[SCAN] ErNi4Sb4Y3 [P-43m]: largest local spin magnetic moment μ_spin = 3.065 Bohr magnetons